* AlBAs2 (space group R3m), (11-20) surface plane, 5.5 Å slab: PBEsol ionization energy 4.3 eV